## gaseous AlH3(NCMe)⁺, doublet, cation of: (acetonitrile)trihydridoaluminium
ωB97X-D3(BJ) results
highest Hirshfeld spin population on one lone H on the central Al: 0.32
Hirshfeld spin population on the acetonitrile ligand: 0.02